We ran r2SCAN+rVV10 on BrORb₃ (space group Pm3̄m, No. 221) and found that its shear modulus G is 12.2 GPa, its modulus of elasticity is 30.6 GPa, its transverse contraction ratio is 0.26, its D_calc is 3.66 g cm⁻³, its bulk modulus of elasticity is 21.1 GPa and its elastic anisotropy index Aᵁ is 1.0. We ran r2SCAN+rVV10 on AgPrSb₂ (space group P4/nmm, No. 129) and found that its shear modulus G is 35.4 GPa, its modulus of elasticity is 91.1 GPa, its transverse contraction ratio is 0.29, its D_calc is 7.94 g cm⁻³, its bulk modulus of elasticity is 69.9 GPa and its elastic anisotropy index Aᵁ is 0.34. We ran DFT-r2SCAN on VFe6Rh (space group P4/mmm) and found that its shear modulus G is 90.8 GPa, its modulus of elasticity is 233 GPa, its transverse contraction ratio is 0.28, its D_calc is 8.21 g cm⁻³, its bulk modulus of elasticity is 179 GPa and its elastic anisotropy index Aᵁ is 0.30. When Bi₅La₃Mg (space group P6₃/mcm, No. 193) is calculated with r2SCAN+rVV10, the shear modulus G is 16.0 GPa, the modulus of elasticity is 43.9 GPa, the transverse contraction ratio is 0.37, the D_calc is 9.06 g cm⁻³, the bulk modulus of elasticity is 55.9 GPa and the elastic anisotropy index Aᵁ is 0.94. We ran r2SCAN+U on Ni₃O₁₆P₄Sb (space group Pm, No. 6) and found that its shear modulus G is 52.3 GPa, its modulus of elasticity is 124 GPa, its transverse contraction ratio is 0.19, its D_calc is 4.23 g cm⁻³, its bulk modulus of elasticity is 66.0 GPa and its elastic anisotropy index Aᵁ is 0.23. When GdTe₆Tl₉ (space group I4/m, No. 87) is calculated with r2SCAN+rVV10, the shear modulus G is 16.0 GPa, the modulus of elasticity is 40.8 GPa, the transverse contraction ratio is 0.28, the D_calc is 8.83 g cm⁻³, the bulk modulus of elasticity is 30.3 GPa and the elastic anisotropy index Aᵁ is 0.07. When hollandite Cr₄KO₈ is calculated with r2SCAN+U, the shear modulus G is 53.7 GPa, the modulus of elasticity is 145 GPa, the transverse contraction ratio is 0.35, the D_calc is 4.43 g cm⁻³, the bulk modulus of elasticity is 155 GPa and the elastic anisotropy index Aᵁ is 3.8. When Al₄NiTb (space group Cmcm, No. 63) is calculated with DFT-r2SCAN, the shear modulus G is 66.6 GPa, the modulus of elasticity is 164 GPa, the transverse contraction ratio is 0.23, the D_calc is 5.28 g cm⁻³, the bulk modulus of elasticity is 100 GPa and the elastic anisotropy index Aᵁ is 0.31.